FeIrGa [P-62m], (10-10) surface, 4.1 Å film by DFT (r2SCAN) → surface energy 1.97 J/m2
Ga2Sn2Bi [I4/mmm], (101) surface plane, 11.2 Å slab by DFT (r2SCAN) → surface energy 0.33 J/m2
Sc6ZnAl5 [Cmmm], (010) surface plane, 14.2 Å slab by hybrid DFT (HSE06) (remark: doubtful: it includes the strain energy of another functional's geometry) → surface energy 1.38 J/m2
BaMgAgGe2 [I-4m2], (100) surface plane, 6.8 Å slab by PET-OMAD-S (machine-learned potential) → surface energy 0.86 J/m2
Hf3PdNi2Al3 [P-62m], (10-10) surface plane, 12.0 Å slab by r2SCAN+rVV10 (remark: doubtful: it includes the strain energy of another functional's geometry) → surface energy 2.61 J/m2
Rb2ZrCl4Br2 [I4/m], (101) surface plane, 17.9 Å slab by DFT (r2SCAN) → surface energy 0.07 J/m2
InGa3N4 [I-42m], (100) surface plane, 11.6 Å slab by DFT (LDA) (remark: doubtful: it includes the strain energy of another functional's geometry) → surface energy 2.47 J/m2
LaFeCoB2 [I-4m2], (100) surface plane, 5.4 Å slab by MACE-MPA-0 (machine-learned potential) → surface energy 2.04 J/m2
W7Ni6 [R-3m], (10-11) surface, 12.2 Å film by DFT-PBEsol → surface energy 3.31 J/m2
TiNiGe2 [P4/nmm], (100) surface plane, 3.7 Å slab by DFT (LDA) (remark: doubtful: it includes the strain energy of another functional's geometry) → surface energy 1.51 J/m2
MnFeSi2 [P21], (100) surface plane, 13.3 Å slab by DFT (r2SCAN) (remark: doubtful: it includes the strain energy of another functional's geometry) → surface energy 1.86 J/m2
NbNiAs [Pnma], (001) surface plane, 7.2 Å slab by hybrid DFT (HSE06) (remark: doubtful: it includes the strain energy of another functional's geometry) → surface energy 1.99 J/m2
Co4ZnGa3 [R-3m], (11-20) surface plane, 10.0 Å slab by DFT (r2SCAN) (remark: doubtful: the cells may be in different spin or electronic states, so their differences needn't come from the stated change) → surface energy 1.96 J/m2
AgCuIn2Bi2 [F222], (110) surface plane, 9.7 Å slab by DFT (LDA) (remark: doubtful: it includes the strain energy of another functional's geometry) → surface energy 0.55 J/m2
Bi5Se8 [F-43m], (001) surface plane, 6.0 Å slab by DFT-PBEsol → surface energy 0.17 J/m2
ScAgTe2 [P-421m], (001) surface plane, 13.7 Å slab by BEEF-vdW (remark: doubtful: it includes the strain energy of another functional's geometry) → surface energy 0.28 J/m2
cotunnite-type MnF2 [Pnma], (001) surface, 10.3 Å film by DFT (r2SCAN) (remark: not the ground state; doubtful: the cells may differ in a second way, such as a distortion that only some of them made, so their differences needn't come from the stated change) → surface energy 0.34 J/m2
Ti2Mo [I4/mmm], (001) surface, 18.9 Å film by EAM (force field) → surface energy 1.43 J/m2
Ba3Cu2Si4 [C2/m], (110) surface plane, 7.7 Å slab by HISS+SOC (remark: doubtful: it includes the strain energy of another functional's geometry) → surface energy 0.69 J/m2
Na2InGaSe4 [I-4], (100) surface plane, 13.4 Å slab by BEEF-vdW (remark: doubtful: it includes the strain energy of another functional's geometry) → surface energy 0.43 J/m2
Cs2TaBr6 [P-3m1], (0001) surface plane, 12.5 Å slab by hybrid DFT (HSE06) (remark: doubtful: it includes the strain energy of another functional's geometry) → surface energy 0.02 J/m2
YSc4Pd5 [P4/mmm], (110) surface plane, 4.7 Å slab by hybrid DFT (HSE06) (remark: doubtful: it includes the strain energy of another functional's geometry) → surface energy 1.14 J/m2
RaAg2SnSe4 [I222], (010) surface plane, 11.3 Å slab by HISS (remark: doubtful: it includes the strain energy of another functional's geometry) → surface energy 0.22 J/m2
La2CoAg [P21/m], (110) surface, 10.3 Å film by r2SCAN+rVV10 → surface energy 0.97 J/m2